Computed values

TiSnO4(130) surface in Cmmm, orthorhombic by r2SCAN+U → surface energy γ 1.3 J m⁻²
Sr3Rh2Sb2 in Pbcm, (001) surface by r2SCAN+rVV10 → surface energy γ 0.9 J m⁻²
MgZn2-type YRe2(10-11) surface by r2SCAN meta-GGA → surface energy γ 2.4 J m⁻²
Ni2SiO4 in Fd-3m, (100) surface by r2SCAN+U+rVV10 → surface energy γ 1.9 J m⁻²
Ti2CuSi2(001) surface in C2/m, monoclinic by r2SCAN meta-GGA → surface energy γ 2.0 J m⁻²
CuGa5Se8(001) surface in P-42m, tetragonal by r2SCAN meta-GGA → surface energy γ 0.3 J m⁻²
Ga2GeS(110) surface in I-42d, tetragonal by r2SCAN+rVV10 → surface energy γ 0.8 J m⁻²
K2CuTaO4(102) surface in P4/mmm, tetragonal by r2SCAN meta-GGA → surface energy γ 0.8 J m⁻²
NiRh3Cd2(10-14) surface in R-3m, rhombohedral, no spin by r2SCAN meta-GGA → surface energy γ 1.7 J m⁻²
La2Cu2Ag in Cmmm, (041) surface by DFT-LDA → surface energy γ 1.0 J m⁻²
Ti5Rh6Al(001) surface in Immm, orthorhombic by DFT-LDA → surface energy γ 2.4 J m⁻²
Sc5Zr5Ga6(102) surface in Amm2, orthorhombic by r2SCAN meta-GGA → surface energy γ 1.7 J m⁻²